Compound	Space group	Method	Volume [A^3/atom]
ordered SnS₁.₂₅Te₀.₇₅	R3m, rhombohedral	PET-OMat-S (machine-learned potential)	28.3